Computed values

compound, system, functional, remark, result
V_O + N near the interface of a-Al2O3 on a-InGaZnO4, "1.5 Å deep in a-InGaZnO4, measured from interface 1", HSE, one site in one model; a metastable level; includes a wider rearrangement of the stack; this method missed its lab check, "Et − Ev (0/-1), a-InGaZnO4 1.60 eV"
oxygen vacancy near the a-SiO2/a-InGaZnO4 interface, "distance to interface 2 = 4.3 Å, in a-SiO2, Si coordination number 2", HISS, one site in one model; a metastable level in HSE06; not converged with the cell's size; the same calculation in HSE06 missed its lab check, "Et − Ev (+1/0), a-InGaZnO4 1.76 eV"
interstitial H near the a-HfO2/a-InGaZnO4 interface, "d = 5.8 Å from interface 2 into a-InGaZnO4, bonding: 1 O (q = +1), 1 O (q = -1)", HSE, "one site in one model; one charge is only metastable; the glass itself may hold the carrier; the H stays a proton, with its electrons on the stack's own atoms; this method missed its lab check", "Et − Ev (+1/-1), a-InGaZnO4 3.40 eV; depth of the (+1/-1) defect level below the conduction band edge of amorphous InGaZnO4 -0.77 eV; Et − Ev (+1/-1), a-HfO2 2.84 eV; depth of the (+1/-1) defect level below the conduction band edge of amorphous HfO2 2.71 eV"